Calculated properties

antipolar orthorhombic Pbca Hf0.5Zr0.5O2 with 1.56% uncompensated O vacancies on the O sites, in-plane lattice fixed to the polar phase's (001) plane at 0% biaxial strain, most stable orientation of this phase, one Hf16Zr16O63 special quasirandom structure by r2SCAN+rVV10 -> effective coordination number of Hf 6.9, mean bond length of Hf 2.135 Å, effective coordination number of Zr 6.6, mean bond length of Zr 2.144 Å, effective coordination number of O 3.4, mean bond length of O 2.138 Å
amorphous In-Ga-Zn oxide (In:Ga:Zn = 10:1:1), In atom (with a share of the trapped electrons; neighbours O at 2.14, 2.17, 2.19 and 2.32 Å; nearest metal Ga at 2.75 Å; 1.62 Å from the defect) at an O vacancy (charge 0; the missing O was bonded to 2 In and 1 Ga; nearest metals Ga at 1.5 Å, In at 1.6 Å, In at 2.3 Å, In at 3.2 Å and In at 3.5 Å) by r²SCAN (remark: such values missed their lab check, which had only other elements; a learned potential made the glass) -> quadrupole coupling C_Q of ¹¹⁵In -315 MHz, field-gradient asymmetry η 0.63
Ti2AlC (space group P63/mmc, #194), F at a vacancy trap on the Al sublattice, F coordinated by 3 Ti, vacancy formation energy included, F referenced to F2 gas and removed Al to elemental Al by PBEsol on rescaled r2SCAN geometries (remark: not checked against measurements) -> solution energy (without zero-point energy) -1.65 eV, solution energy (with zero-point energy from r2SCAN) -1.63 eV
clean β-Si3N4(0001) slab, Cl atom (bonded to Si, and to Si of the surface; Cl-Si 2.18 Å, Cl-surface Si 2.19 Å; one of 2 alike) of intact adsorbed Si2Cl6, 0.67 nm⁻² coverage by PBEsol ΔSCF on r2SCAN+rVV10 geometries (remark: its lab check passed, but had no case like this; the surface is metastable, as it has a lower form; partly dissociated, with a bond stretched by over 18%; at best metastable, as a reacted form is lower) -> core-level Cl 2p3/2 binding energy (from the vacuum level of the adsorbate-free surface, calibrated to one measured line) 205.93 eV
a free-standing (-111) film of 6 cation layers cut from monoclinic (P21/c) Hf0.5Zr0.5O2, Hf and Zr in alternate planes, with 2 H2O taken up on each face, doped with 2 La for Hf and 1 O vacancy per 44 Å² cell, dopants in the middle layers by LDA on r2SCAN+rVV10 geometries (remark: not checked against measurements; sensitive to the arrangement of H; its sign can depend on which middle layer the dopants took) -> change on doping in the vacuum-level step (face with the higher vacuum level before doping minus face with the lower vacuum level before doping) -0.29 eV
amorphous oxide with a metal composition of In:Ga:Zn = 1:3:6, O atom (bonded to 1 Ga and 3 Zn; 3.45 Å from the defect) at an O vacancy (charge 0; the missing O was bonded to 4 Zn; nearest metals Zn at 1.6 Å, Zn at 1.8 Å, Zn at 1.8 Å, Zn at 2.9 Å and Zn at 3.1 Å) by r²SCAN (remark: such values missed their lab check; a learned potential made the glass) -> quadrupole coupling C_Q of ¹⁷O 3.15 MHz, field-gradient asymmetry η 0.49
amorphous AlOF, ligand transfer F* + In(CH3)3 → CH3* + InF(CH3)2, which hands CH3 to a top Al atom (originally bonded to 4 F and 2 O), 1.39 nm² cell by r2SCAN+rVV10 (remark: this method missed its lab check on barriers; a lower path may exist; no saddle was found; one site of one small amorphous model; the barrier may be largely the molecule's release from another site; the starting site has a lower form) -> activation barrier (from the adsorbed state) 2.54 eV
In-Zn-O in the amorphous phase (In:Zn at. ratio 5:1), In atom (neighbours O at 2.05, 2.07 and 2.18 Å; H at 1.86 and 1.88 Å; nearest metal In at 3.27 Å; 1.78 Å from the defect) at an O vacancy holding two H (charge 0; as two H on metals; the missing O was bonded to 3 In; nearest metals In at 1.8 Å, In at 2.2 Å, In at 2.3 Å, In at 3.1 Å and In at 3.3 Å) by LAK ΔSCF on r2SCAN geometries (remark: not checked against measurements; a learned potential made the glass; includes a lasting rearrangement of the glass) -> core-level In 3d binding-energy shift (relative to its element's mean in the defect-free film) -0.09 eV